Computed values

| compound | method | remark | log10 of the rate constant of the forward reaction in s⁻¹ at 200 °C | log10 of the rate constant of the forward reaction in s⁻¹ at 300 °C | log10 of the rate constant of the forward reaction in s⁻¹ at 400 °C | common logarithm of the rate constant of the back reaction in s⁻¹ per site, at 300 °C and unit coverages |
|---|---|---|---|---|---|---|
| dissociation of adsorbed CFO into adsorbed CO and F on Mo(110) | harmonic transition-state theory on r²SCAN+rVV10//rev-vdW-DF2 | the same calculation in rev-vdW-DF2 missed its lab check on barriers | 10.5 | 10.9 | 11.2 | -2.3 |